We ran PBEsol on randomly distributed Si vacancies in LaSi$_{2}$ [I4$_{1}$/amd] (6.2 per 100 lattice sites, or 9% of the Si sites) (remark: from only one cell) and found that its shortest La–La distance is 4.02 Å, its minimum interatomic distance r$_{min}$ for La-Si pairs is 3.05 Å and its shortest Si–Si distance is 2.32 Å.